Within r2SCAN, a neutral cobalt vacancy defect (site 2 of 2) in Co3In2O8 (C2/m) (supercell size: 26 atoms) is found to have an electronic density of states near the Fermi level (within about 0.4 eV) of 0.261 states/eV per atom, a spin polarization near EF of -89.60 %, a net spin magnetization integrated over the cell of 5 μ_B and a largest atomic spin magnetic moment of 0.930 μ_B.
MgZrAuIn (F-43m) was studied in LDA (remark: doubtful: the average over energy may be far from the value at the Fermi level itself, and can even change the other way), where its electronic density of states near the Fermi level (within about 0.4 eV) equals 0.679 states/eV per atom.
Within r2SCAN, a neutral palladium vacancy defect (site 1 of 5) in ZrPd12Bi3 (P4/mmm) (supercell size: 32 atoms) is found to have an electronic density of states near the Fermi level (within about 0.4 eV) of 0.519 states/eV per atom.
A neutral Mg-on-Ni antisite in Mg2Rh5NiB2 (P4/mbm) (40-atom cell) was studied in HISS, where its electronic density of states near the Fermi level (within about 0.4 eV) equals 0.238 states/eV per atom, its spin polarization near EF equals -3.79 %, its net spin magnetization integrated over the cell equals 5.032 μ_B and its largest atomic spin magnetic moment equals 1.434 μ_B.
Within HSE06, Ca4Pb6As6O24BrCl (P-3) is found to have a ΔEf of -1.77 eV atom⁻¹.
A neutral molybdenum vacancy defect in Ta3W3Mo (Cm) (supercell size: 28 atoms) was studied in HSE06, where its electronic density of states near the Fermi level (within about 0.4 eV) equals 0.607 states/eV per atom.
Hf9Se2S16 (C2/m) (close pair) was studied in r2SCAN+D3(BJ), where its energy of the pair relative to the two isolated defects equals 0.013 eV.
Within PBEsol, Sr3Pt4Ga7 (P-1) is found to have an electronic density of states near the Fermi level (within about 0.4 eV) of 0.424 states/eV per atom.
The (11-20) surface of ScCu4P2 (R-3m) (3.9 Å film) was studied in HSE06, where its electronic density of states near the Fermi level (within about 0.2 eV) equals 0.425 states/eV per atom.
Mn3Co (P63/mmc) was studied in PBEsol, where its electronic density of states near the Fermi level (within about 0.2 eV) equals 1.124 states/eV per atom.
the MoPtPdNi (110) surface (P4mm) (slab thickness = 3.8 Å) was studied in HISS+SOC (remark: doubtful: it includes the strain energy of another functional's geometry), where its γ_surf equals 2.29 J m-2.
MnNi3Ga2 (P-3m1) was studied in r2SCAN, where its electronic density of states near the Fermi level (within about 0.2 eV) equals 0.588 states/eV per atom, its spin polarization near EF equals -29.29 %, its Hill shear modulus equals 41.68 GPa, its VRH Young's modulus equals 115.2 GPa, its c11 equals 277.9 GPa and its c12 equals 129.5 GPa.